| Formula | Space group | Functional | Result |
|---|---|---|---|
| SrCaPd2 | Fm-3m | DFT-r2SCAN | mean Bader basin volume (Sr) 18.1 Å³; mean Bader basin volume (Ca) 14.3 Å³; mean Bader basin volume (Pd) 30.8 Å³ |
| LaZnAl3 | I-4m2 | DFT-r2SCAN | mean Bader basin volume (La) 23.7 Å³; mean Bader basin volume (Zn) 21.5 Å³; mean Bader basin volume (Al) 19.4 Å³ |
| TbCuGe (terbium copper germanide) | P6₃mc, #186 | DFT-r2SCAN | mean Bader basin volume (Tb) 17.1 Å³; mean Bader basin volume (Cu) 16.5 Å³; mean Bader basin volume (Ge) 23.7 Å³ |
| Hf2FeGa | P4/mmm | DFT-r2SCAN | mean Bader basin volume (Hf) 15.3 Å³; mean Bader basin volume (Fe) 17.4 Å³; mean Bader basin volume (Ga) 20.4 Å³ |
| MgInCrO₄ (magnesium indium chromium oxide) | P4₁22, #91 | r²SCAN+U | mean Bader basin volume (Mg) 4.5 Å³; mean Bader basin volume (In) 14.2 Å³; mean Bader basin volume (Cr) 7.7 Å³; mean Bader basin volume (O) 13.2 Å³ |
| intermetallic La₄Ga₃ | R-3, #148 | DFT-r2SCAN | mean Bader basin volume (La) 25.7 Å³; mean Bader basin volume (Ga) 31.0 Å³ |
| CaRh3SnGe | P-6m2 | DFT-r2SCAN | mean Bader basin volume (Ca) 14.4 Å³; mean Bader basin volume (Rh) 20.9 Å³; mean Bader basin volume (Sn) 18.1 Å³; mean Bader basin volume (Ge) 15.4 Å³ |
| Ba2Pd6ZnBi | C2/m | DFT-r2SCAN | mean Bader basin volume (Ba) 27.3 Å³; mean Bader basin volume (Pd) 22.7 Å³; mean Bader basin volume (Zn) 15.7 Å³; mean Bader basin volume (Bi) 27.7 Å³ |
| TaN₃H₉F₅ | P2₁/c, #14 | r²SCAN+rVV10 | mean Bader basin volume (Ta) 8.5 Å³; mean Bader basin volume (N) 13.4 Å³; mean Bader basin volume (H) 3.0 Å³; mean Bader basin volume (F) 14.0 Å³ |
| intermetallic Ca₈Pd₂Pt | Cm, #8 | DFT-r2SCAN | mean Bader basin volume (Ca) 21.0 Å³; mean Bader basin volume (Pd) 57.6 Å³; mean Bader basin volume (Pt) 55.8 Å³ |
| Li₂CuPuCl₈ (lithium copper plutonium chloride) | P-1, #2 | r²SCAN+U+rVV10 | mean Bader basin volume (Li) 3.8 Å³; mean Bader basin volume (Cu) 11.1 Å³; mean Bader basin volume (Pu) 17.8 Å³; mean Bader basin volume (Cl) 29.7 Å³ |
| Y₃Sc₃IrSi₂ (yttrium scandium iridium silicide) | P-62m, #189 | DFT-r2SCAN | mean Bader basin volume (Y) 17.4 Å³; mean Bader basin volume (Sc) 13.0 Å³; mean Bader basin volume (Ir) 41.9 Å³; mean Bader basin volume (Si) 35.2 Å³ |
| Sc4RhPt2Ag | R-3m | DFT-r2SCAN | mean Bader basin volume (Sc) 10.5 Å³; mean Bader basin volume (Rh) 23.4 Å³; mean Bader basin volume (Pt) 27.7 Å³; mean Bader basin volume (Ag) 22.3 Å³ |
| Ca₃Ti₅O₁₂ (calcium titanium oxide) | C2/c, #15 | r²SCAN+U | mean Bader basin volume (Ca) 11.6 Å³; mean Bader basin volume (Ti) 8.2 Å³; mean Bader basin volume (O) 14.5 Å³ |
| sinhalite (AlMgBO₄) | - | DFT-r2SCAN | mean Bader basin volume (Mg) 4.7 Å³; mean Bader basin volume (Al) 3.1 Å³; mean Bader basin volume (B) 1.2 Å³; mean Bader basin volume (O) 12.9 Å³ |
| Sc2TeS2 | Immm | r²SCAN+rVV10 | mean Bader basin volume (Sc) 10.6 Å³; mean Bader basin volume (Te) 44.8 Å³; mean Bader basin volume (S) 29.1 Å³ |
| intermetallic CoNi₈Cu₂ | C2/m, #12 | DFT-r2SCAN | mean Bader basin volume (Co) 10.2 Å³; mean Bader basin volume (Ni) 10.7 Å³; mean Bader basin volume (Cu) 10.7 Å³ |
| ordered Cs₀.₂Rb₀.₈H | Immm, #71 | r²SCAN+rVV10 | mean Bader basin volume (Cs) 41.4 Å³; mean Bader basin volume (Rb) 32.0 Å³; mean Bader basin volume (H) 20.7 Å³ |
| Sr₂ZnNpS₅ (strontium zinc neptunium sulfide) | Cmc2₁, #36 | DFT-r2SCAN | mean Bader basin volume (Sr) 19.0 Å³; mean Bader basin volume (Zn) 13.0 Å³; mean Bader basin volume (Np) 18.9 Å³; mean Bader basin volume (S) 29.4 Å³ |
| intermetallic TiNbMoAl | F-43m, #216 | DFT-r2SCAN | mean Bader basin volume (Ti) 10.9 Å³; mean Bader basin volume (Nb) 17.6 Å³; mean Bader basin volume (Mo) 21.5 Å³; mean Bader basin volume (Al) 15.5 Å³ |
| TlBeInF4 | P21/m | DFT-r2SCAN | mean Bader basin volume (Tl) 29.0 Å³; mean Bader basin volume (Be) 1.3 Å³; mean Bader basin volume (In) 26.9 Å³; mean Bader basin volume (F) 14.8 Å³ |
| TaNbC (tantalum niobium carbide) | C2/m, #12 | DFT-r2SCAN | mean Bader basin volume (Ta) 15.9 Å³; mean Bader basin volume (Nb) 14.8 Å³; mean Bader basin volume (C) 11.2 Å³ |
| C₆H₂NF₅ | Cc, #9 | r²SCAN+rVV10 | mean Bader basin volume (C) 7.7 Å³; mean Bader basin volume (H) 3.3 Å³; mean Bader basin volume (N) 16.0 Å³; mean Bader basin volume (F) 14.7 Å³ |
| intermetallic Pd₅Cu₄Au | P4/mmm, #123 | DFT-r2SCAN | mean Bader basin volume (Pd) 15.5 Å³; mean Bader basin volume (Cu) 10.9 Å³; mean Bader basin volume (Au) 17.5 Å³ |